Computed values

ZnSc8Hf3Zr4N16 (space group R3m) was studied in r2SCAN, where its polarised reflectance contrast ΔR at 633 nm equals 6 points and its CIELAB a* − b* equals 56.